Computed values

τ-Co$_{20}$Al$_{3}$B$_{6}$, S-for-B substitution, sublattice concentration 1/6; PBEsol (remark: doubtful); total spin moment per cell: 15.56 μ_B
hexagonal Al$_{3}$PAs$_{2}$ (10-10) in P6$_{3}$mc, 3.4 Å slab; r2SCAN+D3(BJ); conduction band minimum below the vacuum level: 3.0 eV
SnGe4S3Te2 in R3m, (11-20) surface, 4.0 Å film; PET-OMAD-S (machine-learned potential); surface energy σ: 0.2 J m⁻²
orthorhombic FeIr$_{3}$Zn$_{2}$ (010) in Cmmm, 19.0 Å slab; r2SCAN; surface energy σ: 2.4 J m⁻²
orthorhombic Sc$_{3}$GaN$_{4}$ in Pmmm, Si-for-N substitution (site 4 of 5), doped with 6.25% silicon; PBEsol (remark: doubtful); total spin moment per cell: 0.191 μ_B; maximum spin magnetic moment on a single atom: 0.045 μ_B
tetragonal Na$_{2}$TlPO$_{4}$ (100) in I-42m, 8.4 Å slab; r2SCAN; valence band maximum below the vacuum level: 5.9 eV
Ba2Pd4Sn3Bi in P-4m2, Cd substituting for Sn (4-fold site), 1 in 9; HSE06; electronic DOS in a window of about ±0.4 eV centered on the Fermi energy: 0.391 states/eV per atom
triclinic Cs$_{2}$AlGaC$_{4}$O$_{12}$ in P-1; LDA (remark: doubtful); CBM effective mass: 1.34 m_e